[DFT-PBEsol] α-cristobalite SiO2(101) with 4.9 single silanols per nm², band of the twist of CH2 bonded to C and Si (mixed with the rock of CH3 bonded to C; the lower in wavenumber of 2 such; one mode per cell) at the reacting site after the step O-H* + Si(nPr)Cl3 → O-Si(nPr)Cl2* + HCl, 1.6 nm² cell (remark: not checked against measurements; the product may have lower forms): out-of-plane IR intensity per cell = 0.2 km/mol
[r²SCAN+rVV10] H/Si(001)-(2×1), band of the bend of GeH bonded to three Si (2 modes per cell) at the reacting site after the step H* + H* → H2(g) (with one atom from each of two neighbouring top atoms that aren't dimerised (SiH-H and GeH-H); each site atom also has an outer H), cell area 2.4 nm² (remark: not checked against measurements; the product may have lower forms): out-of-plane IR intensity per cell = 0.3 km/mol